First-principles data

r²SCAN+D3(BJ) gives monoclinic NbWS₄ (niobium tungsten sulfide) [No. 8] a density of states within about 0.2 eV of the Fermi level of 0.408 states/eV per atom. DFT-PBEsol gives orthorhombic TiWO₅ (titanium tungsten oxide) [No. 38] a density of states within about 0.2 eV of the Fermi level of 0.082 states/eV per atom. DFT-PBE predicts that hexagonal intermetallic TiAl [No. 187] ((0001) plane strained biaxially by +3%, remaining dimensions unchanged) has a density of states within about 0.2 eV of the Fermi level of 1.386 states/eV per atom, a mean Fermi velocity of 2.783 10⁵ m/s, an energy relative to the unstrained cell of 19.24 meV/atom and a mean in-plane stress, positive in tension of 6.043 GPa. PBE+D3(BJ) predicts that trigonal TaWSSe₃ [No. 156] has a density of states within about 0.2 eV of the Fermi level of 0.439 states/eV per atom. DFT-PBEsol predicts that tetragonal AuLi₂AsTe₄ [No. 111] has a density of states within about 0.2 eV of the Fermi level of 0.381 states/eV per atom. DFT (LDA) gives Ni2ReSn [Fm-3m] a density of states within about 0.2 eV of the Fermi level of 1.493 states/eV per atom, a mean Fermi velocity of 1.915 10⁵ m/s and a largest spin moment on one atom of 0.000 μB. DFT-PBE gives tetragonal Hf₄CN [No. 119] (-2.25% (001) biaxial strain) a density of states within about 0.2 eV of the Fermi level of 0.352 states/eV per atom. DFT (LDA) gives hexagonal WSnS₂Te₂ [No. 187] (6 GPa) a density of states within about 0.2 eV of the Fermi level of 0.376 states/eV per atom.